HSE gives the point defect Sr<sub>Si</sub> in alpha-trisilicon tetranitride (site 6c at 0.08 0.51 0) a zero-phonon line for electron capture in charge state -1 of 3.32 eV, a Franck–Condon shift for electron capture at charge -1 of 0.97 eV, an average phonon energy for electron capture in charge state -1 of 91 meV, a lower limit of the Huang-Rhys parameter for electron capture at q = -1 of 10.7, a classical barrier for electron capture by multiphonon emission at a center of charge -1 of 1.42 eV and an emission peak energy for radiative electron capture in charge state -1 of 2.35 eV.
HSE predicts that the (111) surface of AlNb4Te4Se4 [F-43m] (ending in Al over Se, from the bulk band edges) has an E<sub>vac</sub> − E<sub>VBM</sub> of 5.7 eV.
r2SCAN+rVV10 with HSE06 band edges predicts that Mg on In's site in In2Te3 [I41md] (remark: further charges may be stable) has a zero-phonon line for electron capture in charge state 0 of 1.60 eV, a Franck–Condon shift for electron capture at charge 0 of 0.18 eV, an average phonon energy for electron capture in charge state 0 of 23 meV, a lower limit of the Huang-Rhys parameter for electron capture at q = 0 of 7.6, a classical barrier for electron capture by multiphonon emission at a center of charge 0 of 2.85 eV and an emission peak energy for radiative electron capture in charge state 0 of 1.43 eV.
r2SCAN+rVV10 gives AgHg<sub>2</sub>AlSe<sub>4</sub> [I-42m] a volume of 27 Å³ per atom.
r²SCAN gives the (100) surface of LiZn(CO<sub>3</sub>)(OH) [Pmn2<sub>1</sub>] (top layer LiZn(CO3)(OH), then LiZn(CO3)(OH)) an occupied surface-state level above the bulk VBM of 0.22 eV and a tensile surface stress τ averaged over in-plane directions of 0.3 N/m.
r²SCAN predicts that the point defect V<sub>O</sub> (q = 0) in triclinic CaGe<sub>2</sub>O<sub>5</sub> (site 2i at 0.26 0.36 0.58, O-rich) has a ΔE<sub>f</sub> without atomic relaxation of 4.69 eV and a change in net magnetic moment of 0.0 μ_B.
r²SCAN predicts that Cu<sub>2</sub>Sc<sub>2</sub>O<sub>5</sub>(100) surface [Pna2<sub>1</sub>] (top layer O, then Cu, Sc and O) has a sphere-integrated magnetic moment of the topmost copper atoms of 0.54 μ_B.
r2SCAN with HSE06 band edges predicts that the point defect Sb<sub>Te</sub> in double perovskite Ba<sub>2</sub>CaTeO<sub>6</sub> (in the growth that favours it most) has a defect formation energy at mid-gap of -1.07 eV.
r2SCAN with HSE06 band edges predicts that the point defect F<sub>O</sub> in LaV<sub>3</sub>O<sub>9</sub> [P2<sub>1</sub>/m] (site 4f at 0.28 0.11 0.78) has a number of unpaired spins in charge state +1 of 0.00, a number of unpaired spins in charge state 0 of 1 and a number of unpaired spins in charge state -1 of 0.00.
r²SCAN gives Ba<sub>2</sub>Yb(BO<sub>3</sub>)<sub>2</sub>Cl(001) surface [P2<sub>1</sub>/m] (top layer Ba, then Cl) a tensile surface stress τ averaged over in-plane directions of 0.8 N/m.
r²SCAN predicts that a small hole polaron in Bi<sub>2</sub>W<sub>2</sub>O<sub>9</sub> [Pbcn] has a trapping energy of 0.36 eV, a trap level above the valence band edge of 1.02 eV, a lattice distortion energy of 0.66 eV and a hopping energy barrier E<sub>hop</sub> of 0.11 eV.
r²SCAN gives SrTa<sub>4</sub>O<sub>11</sub>(10-12) surface [P6<sub>3</sub>22] (top layer O, then Ta<sub>2</sub>O, O and 5 O) a computed band gap at the surface of 3.28 eV.